Simulation summary

Formula & Space group & Functional & Remark & Mixing energy relative to GeC and SiC in the Fm-3m structure [meV per atom] \\
\hline
ordered Si$_{0.5}$Ge$_{0.5}$C & No. 123 & PBE & doubtful & 77.33 \\